clean Mo(110), surface Mo atom (bonded to 10 Mo, and to O of the adsorbate; 0.1 Å above the adsorbate-free surface's top heavy atom; one of 4 alike) beside reacted Si(nPr)(OMe)3 (split into C5H13O2Si (on Mo) and CH3O (on Mo)), surface coverage 0.65 nm⁻²
functional: r2SCAN on r2SCAN+rVV10 geometries
remark: other products may be lower
ground-state Bader charge of Mo: 0.11 e
Bader charge on core-ionised Mo, counting the hole's positive charge: -0.31 e
initial-state ΔBE(Mo 3d5/2) range across like atoms (max − min): 0.17 eV